Crystal & Symmetry & Case & Functional & Remark & Result \\
\hline
Se₈SnTaTi₂ & P3m1, no. 156 & - & LDA & doubtful: it includes the strain energy of another functional's geometry & heat of formation -0.81 eV atom⁻¹ \\
FePt3Ga & C2/c & - & r2SCAN+rVV10 & - & V/N 14.4 Å^3/atom \\
Hg₂S₃Se₃Zn₄ & P1, no. 1 & neutral missing mercury atom (next to 4 S), 24-atom cell, from the pure elements & PBEsol & - & energy of formation 2.48 eV \\
BaAl2Sn2 & P4/nmm & - & PBEsol & without LO-TO splitting & highest Γ-point phonon frequency 277 cm^-1 \\
BiNiZr & F4̄3m, no. 216 & - & PET-OMat-S (machine-learned potential) & - & heat of formation -0.31 eV atom⁻¹ \\
Ba₂MgO₆Ru & Fm3̄m, no. 225 & - & r²SCAN & not the ground state & unit-cell edge length a 8.056 Å \\
Br₄Na₂Sn & Cmmm, no. 65 & neutral missing bromine atom (4-fold site), 28-atom cell, from the pure elements & r²SCAN & - & energy of formation 2.96 eV \\
CuAu3In8 & P422 & - & PET-MAD-S 1.6 (machine-learned potential) & - & heat of formation -0.12 eV atom⁻¹ \\
Nb2W2Se7Te & P1 & I substituting for Se (site 3 of 7), 1 in 14 & GFN1-xTB (tight binding) & - & DOS within ~0.4 eV of EF 0.561 states/eV per atom \\
N₅NbTa₂V₂ & P3m1, no. 156 & vanadium-site molybdenum (site 1 of 2), 1 in 8 & PBEsol & - & substitution energy E_sub 1.18 eV \\
AsIn₄N₂P & P3m1, no. 156 & neutral nitrogen on the phosphorus site, 32-atom cell, from the pure elements & PET-OMat-S (machine-learned potential) & - & energy of formation 0.40 eV \\
FePbSn & Ima2, no. 46 & - & r²SCAN & doubtful & FeSn₂–FePb₂ mixing energy (I4/mcm endmembers as reference) 27.43 meV per atom \\
BaZnBiSb & C2/m & neutral Sb vacancy, 32-atom cell, from the pure elements & r2SCAN+D3(BJ) & - & energy of formation 2.37 eV \\
In3SbTe2 & Immm & (100) surface, 4.3 Å film & r²SCAN & - & γ_surf 0.32 J/m2 \\
Ti3Al & P63/mmc & Y substituting for Ti, 1 in 18 & LDA & doubtful: it includes the strain energy of another functional's geometry & substitution energy E_sub 1.23 eV \\
Ag2PbTe3 & Cm & - & PBEsol & - & DOS within ~0.4 eV of EF 0.481 states/eV per atom \\